corundum (aluminum(III) oxide), substitutional Hf impurity at the Al site, ground-state structure at each charge state q by DFT-r2SCAN (remark: not checked against measurements) → transition level above valence band (+1/0) 5.94 eV, pressure coefficient of the transition level's height above the valence band (+1/0) 6 meV/GPa, pressure coefficient of the transition level's depth below the conduction band (+1/0) 44 meV/GPa
β-Ga2O3 (C2/m), C on O's site, on the O site with 3 Ga neighbours at a mean 1.91 Å, net spin 1 μB at charge +3 and 0 μB at charge +2, in a metastable form at charge +2 by DFT-HSE06 (remark: it has rearranged away from the named sites; one charge is never the lowest (negative U)) → transition level above valence band (+3/+2) 2.48 eV, transition level below conduction band (+3/+2) 1.73 eV
zinc-blende gallium monophosphide (F-43m), substitutional B impurity at the P site by DD-RSH-CAM (remark: may be too deep) → transition level above valence band (0/-1) 0.35 eV, transition level below conduction band (0/-1) 1.96 eV, transition level above valence band (-1/-2) 0.75 eV, transition level below conduction band (-1/-2) 1.56 eV
m-hafnium(IV) oxide, Cr at an interstitial site by r²SCAN with HSE06 band edges (remark: a lower state may be missing; less sure for a partly filled d or f shell; a charge may not be stable; an unsure finite-size correction; the carriers may be the host's own; the host's gap may be too narrow) → transition level above valence band (+5/+4) 0.17 eV, transition level below conduction band (+5/+4) 5.52 eV
free-standing 2H-WSe2 monolayer with Pt at the Se site by rev-vdW-DF2 (remark: such values missed their lab check) → transition level above valence band (0/-1) 1.71 eV, transition level below conduction band (0/-1) -0.11 eV, transition level relative to the vacuum level (0/-1) -3.61 eV
Si on Sn's site in free-standing monolayer 1T-SnS2 by r²SCAN+rVV10+SOC (remark: such values missed their lab check) → transition level above valence band (+2/0) -0.04 eV, transition level below conduction band (+2/0) 2.00 eV, transition level relative to the vacuum level (+2/0) -7.16 eV
YAl3N4 (Cm), substitutional Mo impurity at the Al site, atomically ordered alloy, substitution at the 2a Wyckoff site, 4 neighbouring N atoms, average site–N distance 1.95 Å by r²SCAN with HSE06 band edges (remark: less sure for a partly filled d or f shell; the host's gap may be too narrow) → transition level above valence band (+2/+1) 2.14 eV, transition level below conduction band (+2/+1) 1.57 eV, transition level above valence band (+1/0) 3.02 eV, transition level below conduction band (+1/0) 0.69 eV, transition level above valence band (0/-1) 3.49 eV, transition level below conduction band (0/-1) 0.22 eV
vacancy of S in free-standing monolayer PdS2 (pentagonal) by rev-vdW-DF2 (remark: such values missed their lab check) → transition level above valence band (+1/0) -0.36 eV, transition level below conduction band (+1/0) 1.66 eV, transition level relative to the vacuum level (+1/0) -6.14 eV, transition level above valence band (0/-1) 1.45 eV, transition level below conduction band (0/-1) -0.15 eV, transition level relative to the vacuum level (0/-1) -4.33 eV